According to rev-vdW-DF2, GeSb2S4 (R3m) has a structural energy difference relative to the I-4m2 form of -53.52 meV atom⁻¹.
At the LDA level, FeCo<sub>2</sub>Rh (Pmm2) (remark: not the ground state; doubtful: it includes the strain energy of another functional's geometry) shows a structural energy difference relative to the I-4m2 form of 6.50 meV atom⁻¹.